DFT results

1. FeBiLaKO<sub>6</sub> [C2/m, #12]: r²SCAN+U total magnetic moment per atom 0.0 μB per atom